Simulation summary

Calculations on the Al adatom on Al-terminated CsCl-type NiAl(111) (ideal cut, lowest-energy termination) with r2SCAN (remark: this method missed its lab check on pure metals' adatoms; this ideal face wouldn't be stable in equilibrium) yield a migration barrier of 0.77 eV and an activation energy of diffusion, formation plus migration (stoichiometric crystal at 300 °C) of 1.21 eV. With HISS, we obtain for a Mn atom occupying a Ga lattice site (MnGa) in zinc-blende gallium arsenide (net spin 4 μB at charge 0 and 5 μB at charge -1) (remark: depends on the cell's size) a mass-weighted displacement ΔQ between the charge states (0/-1) of 1.05 amu^½ Å and a largest displacement of an atom between the charge states (0/-1) of 0.04 Å. Calculations on the reaction Hf(N(CH3)2)2* → Hf(CH3NCH2)(N(CH3)2)* + H* on Si-terminated HfSi(210) (axes b < c < a) with harmonic transition-state theory on rev-vdW-DF2 (remark: this method missed its lab check on barriers; the barrier may be too low, as DFT didn't follow the whole path) yield a log10 of the forward rate constant in s⁻¹ (200 °C) of 7.2, a log10 of the forward rate constant in s⁻¹ (300 °C) of 8.2, a log10 of the forward rate constant in s⁻¹ (400 °C) of 8.9 and a log10 of the backward rate constant in s⁻¹ (300 °C, per site at unit coverages) of 8.0. With HSE06//r2SCAN+rVV10, we obtain for the reaction HF(g) → HF(surface, split or whole) on initially bare amorphous HfO2, after adsorbing 10.0 HF per nm² (1.20 nm² cell) (remark: not checked against measurements; a rebuilt layer, which a real surface needn't reach; one patch of a glass that a learned potential made) a mean reaction energy (from zero up to this coverage) of -1.33 eV and a mean reaction energy (from 7.5 per nm² up to this coverage) of -0.90 eV. With LAK on r2SCAN geometries, we obtain for an H atom (neighbours Ga at 1.69 Å (which has 4 O), Zn at 1.69 Å (4 O); nearest O at 2.53 and 2.72 Å) at an O vacancy holding two H (charge 0; as two H on metals; the missing O was bonded to 2 In, 1 Ga and 1 Zn; nearest metals Zn at 1.9 Å, In at 2.2 Å, Ga at 2.3 Å, In at 2.6 Å and Zn at 3.1 Å) in amorphous In-Ga-Zn oxide (In:Ga:Zn = 2:1:2) (remark: such values missed their lab check, which had only other elements; a learned potential made the glass; includes a lasting rearrangement of the glass) a quadrupole coupling C_Q of ²H of 0.083 MHz and a field-gradient asymmetry η of 0.13. With LAK ΔSCF on r2SCAN geometries, we obtain for an added O atom (bonded to 5 Ti at 2.12 to 2.22 Å; in the electrode's outer plane) at O on N's site (in the electrode's outer plane) in a stack of monoclinic HfO2(010) between TiN(001) electrodes (remark: atoms' shifts narrowly missed their lab check; one small model of the interface; the stack has a lower, rebuilt form; the oxide's binding energies are probably too high) a core-level O 1s binding energy (from the Fermi level, calibrated to one measured line) of 530.86 eV. Calculations on the initial uptake of tricarbonyl(trimethylenemethane)ruthenium after the inhibitor aniline (100 Pa; a full layer wherever it stays) on bare W(110) surface relative to amorphous SiO2 with 4.1 OH nm⁻² (precursor at 10 Pa) with transition-state theory on rev-vdW-DF2//r2SCAN+rVV10 (no better than guessing on published processes) (remark: this method missed its lab check on sticking probabilities; first steps on ideal surfaces, not a film's selectivity; one patch of a glass that a learned potential made; the limits are for a further step that takes 1 s or no time; the reference surface relaxed to a lower form; the slab has a lower form; this approach missed its lab check on selectivity; uptake on W(110) may be too high) yield a lower limit of log10 of the uptake rate on W(110) over that on SiO2 (250 °C) of 7.9, a lower limit of log10 of the uptake rate on W(110) over that on SiO2 (350 °C) of 7.5, a upper limit of log10 of the uptake rate on W(110) over that on SiO2 (250 °C) of 10.3 and a upper limit of log10 of the uptake rate on W(110) over that on SiO2 (350 °C) of 11.6. Calculations on a Si dangling bond (backed by two Si and one Ge) near the interface of HfO2/SiO2 on Si0.75Ge0.25(001) strained to Si (0.4 Å into the Si0.75Ge0.25 from interface 1, the upper (001) face of Si0.75Ge0.25 against SiO2, total charge +1, reaction: Si-H → bare Si + H in a nearby bond) with HSE06 (remark: one path at one site in one model; this method missed its lab check) yield an energy of the transition state relative to the neutral passivated site alone and a hole at the valence edge of Si0.75Ge0.25 of 2.53 eV. With RPBE on rescaled PBEsol geometries, we obtain for the H adatom on the (111) surface of Cu (copper) in Fm-3m, No. 225 (unreconstructed, with the B step (close-packed, with a triangular microfacet), on the vicinal (332) surface with terraces 11.7 Å wide, one H per 7.6 Å of step, with H in the terrace's middle, bonded to 2 Cu of the terrace) (remark: not checked against measurements; sensitive to the k-mesh) an energy relative to its best terrace site of 0.13 eV. With ωB97M-V//PBE0-D3(BJ), we obtain for gaseous Cu(mmp) (mmp: 1-methoxy-2-methyl-2-propoxo) a ground-state spin multiplicity of 1. With r2SCAN+rVV10 on r2SCAN geometries, we obtain for an Zn atom dissolved interstitially in amorphous Si4O5N2 (charge 0, mean over cells) (remark: not checked against measurements; a learned potential made the glass) a barrier to migrate 10 Å from its lowest site of 2.10 eV. With PBEsol ΔSCF on r2SCAN+rVV10 geometries, we obtain for a C atom (bonded to H, 2 C and Ru, and to Ru of the surface) of intact adsorbed (benzene)(1,3-cyclohexadiene)ruthenium on Ru(0001) surface with a 1/4 ML p(2×2) oxygen adlayer in hcp hollow sites (coverage 0.99 per nm²) (remark: not checked against measurements) a core-level C 1s binding-energy shift (relative to C bonded to H, 2 C and Ru in gaseous Ru(C6H6)(chd), 1.42, 1.43 and 2.13 Å from its heavy neighbours, after adding the adsorbate-free surface's work function) of -0.11 eV. Calculations on SrTiO3 (perovskite, 4 f.u. cell, 1 Hf in place of Ti) ((001) film at +1% biaxial strain, space group P1, pseudocubic axes a ≤ b) with LDA (remark: not checked against measurements; for one orientation of the dopants; the cell is polar, so this may be a frozen ferroelectric's response; omits the quantum motion that keeps real SrTiO3 non-polar; includes local shifts around the defects) yield an ionic polarization from formal charges of 16.1 μC/cm². With r2SCAN with spin–orbit coupling + Boltzmann transport with a constant mean free path, we obtain for Ca2InN in Cmcm (r2SCAN structure, axes a < c < b) (remark: the same calculation in r2SCAN missed its lab check; so anisotropic that a polycrystal's value can lie far from the mean; numerically unsure, as it hardly conducts in one direction) an apparent carrier density from the size of the mean Hall coefficient at 295 K of 0.531 ×10²² cm⁻³. With a collision-limit estimate on ωB97M(2)//PBE0-D3(BJ), we obtain for the gas-phase reaction Hf(iPr)4 → Hf(iPr)3 + iPr (remark: not checked against measurements) a log10 of an upper bound on the high-pressure rate constant in s⁻¹ (200 °C) of -13.7, a log10 of an upper bound on the high-pressure rate constant in s⁻¹ (300 °C) of -7.7 and a log10 of an upper bound on the high-pressure rate constant in s⁻¹ (400 °C) of -3.5. With ωB97M-V/C-PCM//B3LYP-D4, we obtain for the breaking of the boron–oxygen bond of BF2–OSi(OH)3, a molecular model of borosilicate glass, by HF together with the H3O⁺ ion in water (3 further explicit waters, etchant at 1 mol/L, its parts already together, associative path) (remark: this method missed its lab check; the change with temperature is unreliable; rough, as its top isn't a saddle) a log10 of the Eyring rate per bond in s⁻¹ (80 °C, 1 mol/L of preassociated etchant) of 5.4. Calculations on gaseous Hacac (name: acetylacetone (enol)) with ωB97X-D3(BJ) yield a Hirshfeld charge on each CH3 group of 0.08 e, a least positive Hirshfeld charge on one C atom that bears no H of 0.11 e, a most positive Hirshfeld charge on one C atom that bears no H of 0.14 e, a Hirshfeld charge on the OH group of -0.04 e, a Hirshfeld charge on the CH group of -0.10 e and a Hirshfeld charge on the O atom that bears no H of -0.26 e. With ωB97X-D3(BJ), we obtain for gaseous C6F12O (name: perfluoro(2-methyl-3-pentanone)) a zero-point energy of 2.100 eV. With HSE06 on r2SCAN geometries, we obtain for an In atom (bonded to 5 O; 3.50 Å from the defect) at an O vacancy holding two H (charge 0; as two H on metals; the missing O was bonded to 1 In, 1 Ga and 1 Zn; nearest metals Ga at 1.8 Å, Zn at 2.2 Å, In at 2.3 Å, Zn at 2.8 Å and Ga at 3.6 Å) in InGaZnO4 (amorphous) (remark: such values missed their lab check, which had only other elements; a learned potential made the glass; includes a lasting rearrangement of the glass) a quadrupole coupling C_Q of ¹¹⁵In of 224 MHz. With r2SCAN-D4//ωB97X-D3(BJ), we obtain for the dissociation of TaCl3Br2 into TaCl2Br2 and Cl in the gas phase (remark: not checked against measurements) a bond dissociation energy at 0 K of 3.73 eV. With scalar-relativistic r2SCAN, we obtain for an isolated pair of neutral Pd and W atoms (lowest electronic state found, classical scattering by the repulsive part of the potential, Pd striking W at rest, by laboratory energy) (remark: not checked against measurements) a nuclear stopping cross section (at 158 eV) of 359 eV Å², a nuclear stopping cross section (at 474 eV) of 725 eV Å², a nuclear stopping cross section (at 1579 eV) of 1440 eV Å² and a nuclear stopping cross section (at 4737 eV) of 2460 eV Å². With a mean-field microkinetic model on rev-vdW-DF2 (worse than guessing on published processes), we obtain for thermal ALD of NbSi2 on Si-terminated NbSi2(10-12) from NbI5, then Si3H8 (doses: 10 Pa for 2 s then 100 Pa for 10 s, with 5 s purges) (remark: this model missed its lab check; saturation is unsure, as dense layers rebuild the surface; the precursor may go on decomposing, so the real window may end far lower; by-products leave only because the model's crowding weakens their binding; near this end, the outcome rests on a by-product's vapour pressure, which is very unsure; near this end, growth may be false, as a reactant would probably just condense) a lowest temperature of the ALD window (scanned from 50 to 400 °C) of 75 °C. With transition-state theory on HSE06-D3(BJ)//r2SCAN+rVV10 with a ωB97M-V cluster correction, we obtain for the etch step (*O)SiF3 + PF5(g) → *OPF4 + SiF4(g) (PF5 breaking the last Si-O back bond; once the site has reacted with 2 HF) on α-cristobalite SiO2(101) with 4.9 single silanols per nm² (1.63 nm² cell) (remark: r2SCAN+rVV10 missed its lab check on barriers) a log10 of the rate of crossing the barrier in s⁻¹ (from the gas at 1 Torr, per free site, 25 °C) of -27.6, a log10 of the rate of crossing the barrier in s⁻¹ (from the gas at 1 Torr, per free site, 250 °C) of -16.7, a log10 of the rate of crossing the barrier in s⁻¹ (from the gas at 1 Torr, per free site, 600 °C) of -10.7, a log10 of the rate constant of crossing the barrier in s⁻¹ (from the adsorbed state, 25 °C) of -21.5, a log10 of the rate constant of crossing the barrier in s⁻¹ (from the adsorbed state, 250 °C) of -8.6 and a log10 of the rate constant of crossing the barrier in s⁻¹ (from the adsorbed state, 600 °C) of -1.7. With HSE06 on r2SCAN geometries, we obtain for a Zn atom (bonded to 4 O at 1.91 to 2.10 Å) (the higher in coupling of 2 such) in amorphous In-Ga-Zn oxide (In:Ga:Zn = 5:1:6) (defect-free, quenched sample 3) (remark: such values missed their lab check; a learned potential made the glass) a quadrupole coupling C_Q of ⁶⁷Zn of 26.2 MHz.